With LDA on rescaled PBEsol geometries, we obtain for the [011]-oriented step edge on the (100) face of titanium mononitride in Fm-3m (unreconstructed single-layer step, vicinal (7 -1 1) surface, terrace width 10.4 Å, most stable edge termination in PBEsol at mid-range chemical potentials, lowest-coordinated atom 3-fold N, excess of 0.5 N atoms per period relative to bulk plus terraces) (remark: such dipoles came out smaller than the few measured ones) a step dipole moment per period (positive if it lowers the work function) of -0.584 D. Calculations on the [1-10]-oriented step edge on the (110) face of ruthenium aluminide in Pm-3m (unreconstructed monolayer-high step on vicinal (3 3 -1) with 8.9 Å wide terraces, second most favorable edge termination in PBEsol at the midpoint of the chemical potential range, 7-fold Ru as its least coordinated atom, Al-deficient by 0.5 atoms per step repeat compared with bulk plus terraces) with r2SCAN+rVV10 on rescaled PBEsol geometries (remark: run without spin, though a magnetic state lies lower; such dipoles came out smaller than the few measured ones) yield a step dipole moment per period (positive if it lowers the work function) of -0.013 D. Calculations on the close-packed steps (A and B in turn) on the (0001) surface of Ru in P63/mmc (unreconstructed, one layer high, from the vicinal (01-16) surface with terraces 7.0 Å wide, mean of two alternating steps) with RPBE on rescaled PBEsol geometries (remark: such dipoles came out smaller than the few measured ones) yield a step dipole moment per period (positive if it lowers the work function) of 0.188 D. With RPBE on rescaled PBEsol geometries, we obtain for the [1-11]-oriented step edge on the (110) face of nickel monoaluminide in Pm-3m (no reconstruction, monolayer-high, from the (4 3 -1) vicinal surface with 8.2 Å wide terraces) (remark: such dipoles came out smaller than the few measured ones) a step dipole moment per period (positive if it lowers the work function) of 0.158 D. Calculations on the [010]-oriented step edge on the (100) face of copper in Fm-3m (no reconstruction, monolayer-high, from the (501) vicinal surface with 8.9 Å wide terraces) with r2SCAN+rVV10 on rescaled PBEsol geometries (remark: such dipoles came out smaller than the few measured ones) yield a step dipole moment per period (positive if it lowers the work function) of 0.114 D. With r2SCAN+rVV10 on rescaled PBEsol geometries, we obtain for the [011]-oriented step edge on the (100) face of rhodium metal in Fm-3m (no reconstruction, monolayer-high, from the (7 -1 1) vicinal surface with 9.3 Å wide terraces) (remark: such dipoles came out smaller than the few measured ones) a step dipole moment per period (positive if it lowers the work function) of 0.112 D. Calculations on the [1-11]-oriented step edge on the (110) face of molybdenum disilicide (C11b structure, unreconstructed, one layer high, from the vicinal (3 2 -1) surface with terraces 9.8 Å wide, lowest-energy edge termination in PBEsol at midway chemical potentials, whose least coordinated atom is Si with 5 neighbours, stoichiometric) with RPBE on rescaled PBEsol geometries (remark: such dipoles came out smaller than the few measured ones) yield a step dipole moment per period (positive if it lowers the work function) of -0.188 D. Calculations on the [001]-oriented step edge on the (110) face of tungsten disilicide (C11b structure, unreconstructed, one layer high, from the vicinal (530) surface with terraces 9.1 Å wide) with r2SCAN+rVV10 on rescaled PBEsol geometries (remark: such dipoles came out smaller than the few measured ones) yield a step dipole moment per period (positive if it lowers the work function) of -0.676 D. With r2SCAN+rVV10 on rescaled PBEsol geometries, we obtain for the B step edge (close-packed, triangular microfacet) on the (111) face of cobalt disilicide (C1 (fluorite) structure, non-reconstructed stepped (221) surface, whole Si-Co-Si sandwich outermost, one-layer steps between 10.8 Å terraces, energetically second most favourable edge in PBEsol halfway between the chemical potential limits, edge coordination down to 4 at Si, surplus of 1 Si per step period over crystal and terraces) (remark: rough, as it depends on the slab's thickness; such dipoles came out smaller than the few measured ones) a step dipole moment per period (positive if it lowers the work function) of 0.005 D. Calculations on the B step edge (close-packed, triangular microfacet) on the (111) face of iridium in Fm-3m (no reconstruction, monolayer-high, from the (221) vicinal surface with 7.8 Å wide terraces) with RPBE on rescaled PBEsol geometries (remark: such dipoles came out smaller than the few measured ones) yield a step dipole moment per period (positive if it lowers the work function) of 0.193 D. With RPBE on rescaled PBEsol geometries, we obtain for the A step (close-packed, with a square microfacet) on the (111) surface of Pb in Fm-3m (unreconstructed, one layer high, from the vicinal (223) surface with terraces 14.1 Å wide) (remark: rough, as it depends on the slab's thickness; such dipoles came out smaller than the few measured ones) a step dipole moment per period (positive if it lowers the work function) of -0.011 D. With LDA on rescaled PBEsol geometries, we obtain for the B step edge (close-packed, triangular microfacet) on the (111) face of nickel disilicide (fluorite structure, unreconstructed, terrace ending in a whole Si-Ni-Si layer, one layer high, from the vicinal (331) surface with terraces 7.7 Å wide, second lowest-energy edge termination in PBEsol at midway chemical potentials, whose least coordinated atom is Ni with 4 neighbours, with 1 fewer Si atom per period than the crystal and its terraces would have) (remark: such dipoles came out smaller than the few measured ones) a step dipole moment per period (positive if it lowers the work function) of -0.182 D.